Simulation summary

triclinic Sr2Ni(SeO3)3 in P-1 / Boltzmann equation in r2SCAN+U / share of the lattice thermal conductivity that is tunnelling between modes at 300 K by the Boltzmann equation in r2SCAN+U: 29.45 % / mean width of the phonons, as a share of their frequency, in r2SCAN+U at 300 K: 4.1 %
rhombohedral In3CrO6 in R-3 / Boltzmann equation in r2SCAN+U / share of the lattice thermal conductivity that is tunnelling between modes at 300 K by the Boltzmann equation in r2SCAN+U: 2.97 % / mean width of the phonons, as a share of their frequency, at 300 K by the Boltzmann equation in r2SCAN+U: 1.40 %